DFT results

initially unpassivated aluminum (100) surface with oxygen adsorbed to an areal density of 12.6 atoms/nm², 1.27 nm² cell by r2SCAN+rVV10 (remark: a rebuilt layer, which a real surface needn't reach; from a provisional projection) → mean ICOHP of the intact back bonds to Al before the modification (surface Al bonded to 2 O of the added atoms) -1.82 eV, mean ICOHP of the intact back bonds to Al after the modification (surface Al bonded to 2 O of the added atoms) -1.41 eV
(0001)-oriented α-Al2O3 with 2.9 HBr/nm² adsorbed on a previously adsorbate-free surface, 1.37 nm² cell by r2SCAN+rVV10 (remark: from a provisional projection) → mean ICOHP of the intact back bonds to Al before the modification (surface O bonded to 1 H of the added atoms) -5.83 eV, mean ICOHP of the intact back bonds to Al after the modification (surface O bonded to 1 H of the added atoms) -4.01 eV